Computed values

1. amorphous InGaZnO<sub>4</sub>, O atom (bonded to 2 In, 1 Ga and 1 Zn; 3.03 Å from the defect) at interstitial H (charge -1; as a hydroxyl; nearest metals Zn at 2.4 Å, Zn at 2.5 Å, Zn at 2.6 Å, In at 2.6 Å and Ga at 2.8 Å): r²SCAN (remark: not checked against measurements; a learned potential made the glass; it may ionize in a larger cell; metals trap two of the electrons, and in HSE06 such forms are almost never as stable as charge +1; without the cell's charged background, about 0.2 eV higher per unit of positive charge; with the core hole its sign may differ) initial-state O 1s core-level binding energy shift relative to the O average in the defect-free film -0.04 eV, initial-state O 1s core-level binding energy shift relative to the same atom in the defect-free structure -0.06 eV
2. wurtzite AlN:Si with 12.5% cation-site substitution and 4.17% of cation sites vacant for charge compensation, stress-free, Al<sub>40</sub>Si<sub>6</sub>N<sub>48</sub> SQS supercell, one configuration, monodomain: r2SCAN+rVV10 e33^clamped-ion -0.42 C/m2, e33^int 1.92 C/m2, elastic stiffness coefficient C33, clamped-ion contribution 486 GPa
3. parallel bilayer of HfS2 on ZrS2 midway between AbC AbC and AbC BcA stacking, atomic planes listed from the bottom, A/B/C for anions, layers strained to share one in-plane unit cell: optB86b-vdW (remark: not checked against measurements; sensitive to the choice of valence shells) total energy relative to the AbC AbC-stacked bilayer 26.20 meV per unit cell, spacing of the atomic planes bounding the van der Waals gap 3.091 Å
4. gas-phase dissociative electron attachment e⁻ + Hdmap → dmap + H⁻, parent molecule: 1-dimethylamino-2-propanol, dmap: 1-dimethylamino-2-propoxyl radical: CCSD(T)//ωB97X-D3(BJ) (remark: not checked against measurements) thermochemical reaction threshold ΔE(0 K) 3.81 eV
5. a-HfO<sub>2</sub> on a-In<sub>3</sub>GaZn<sub>2</sub>O<sub>8</sub>, added Ag atom (bonded to 3 O at 2.18 to 2.35 Å and 1 Zn at 2.59 Å; 0.5 Å into the amorphous In3GaZn2O8 from the interface) at interstitial Ag (charge +1; 0.5 Å into the amorphous In3GaZn2O8 from the interface) in a stack: HSE06 ΔSCF (remark: atoms' shifts narrowly missed their lab check; one small model of the interface; includes a wider rearrangement of the stack; atoms move off their sites) Ag 3d XPS chemical shift relative to the free AgCl molecule (solid referred to the valence band edge of amorphous In<sub>3</sub>GaZn<sub>2</sub>O<sub>8</sub>, molecule to the vacuum level) -10.30 eV
6. I41/amd TiO<sub>2</sub> (anatase) as a freestanding (112) slab 6 cation layers thick, biaxial strain ε = +2%, bare surfaces: one-shot HSE06 on r2SCAN+rVV10 orbitals and geometries (remark: not checked against measurements; one-shot gaps come out too wide in this compound; the k-mesh can miss a band edge) bulk-referenced electron affinity (average of the two surfaces) 4.78 eV
7. a free-standing (001) film of 6 cation layers cut from polar orthorhombic (Pca21) Hf0.5Zr0.5O2, polar axis c, Hf and Zr in alternate planes, with 1 × (O added as a peroxide) on each face per 26 Å² cell, faces named by its polarization as cut: r2SCAN+rVV10 (remark: not checked against measurements) relative energy of the parent bulk polymorph, referenced to bulk monoclinic P21/c 39.3 meV per cation
8. gaseous GaHMe, name: hydrido(methyl)gallium: binary-encounter-Bethe (BEB) theory on Hartree-Fock orbitals with an ωB97M-V threshold (remark: not checked against measurements) maximum total electron ionization cross section σ<sub>max</sub> 6.90 Å², electron impact energy at maximum σ<sub>ion</sub> 67 eV